Simulation summary

| Compound | Case | Theory | Remark | E_pot relative to the resting slab plus the isolated projectile [eV] |
|---|---|---|---|---|
| fluorinated monoclinic HfO2(-111), with 18.3 F per nm² | one impact of a neutral 25 eV Cl atom, incident along the normal, aimed at a point 0.1 Å from the highest Hf atom, on a line that passes 0.54 Å from F 1.8 Å above the top and 0.10 Å from Hf at the top, slab at 0 K, at the moment of the greatest force on the projectile | r2SCAN | not checked against measurements; one trajectory, not a mean | 9.40 |
| reconstructed β-Si3N4(0001) without any termination | one impact of a neutral 5 eV H atom, incident along the normal, aimed at a point 0.1 Å from the highest Si atom, on a line that passes 0.10 Å from Si 0.6 Å below the top and 1.66 Å from N at the top, slab at 0 K, at the moment of the greatest force on the projectile | PBEsol on r²SCAN geometries | not checked against measurements; one trajectory, not a mean | 4.80 |
| Si(100)-(2×1), with one F on each dimer atom | one impact of a neutral 25 eV H atom, incident along the normal, aimed at a point 0.1 Å from the highest Si atom, on a line that passes 0.59 Å from F 1.5 Å above the top and 0.10 Å from Si at the top, slab at 0 K, at the moment of the greatest force on the projectile | r2SCAN | not checked against measurements; the pseudopotentials make the closest collision's repulsion too low; one trajectory, not a mean | 18.78 |
| bare α-quartz SiO2(0001), closed by siloxane bridges | one impact of a neutral 50 eV Ar atom, incident along the normal, on a line that passes 1.66 Å from O at the top and 1.59 Å from O 0.2 Å below the top, slab at 0 K, at the moment of the greatest force on the projectile | PBEsol on r²SCAN geometries | not checked against measurements; one trajectory, not a mean | 19.32 |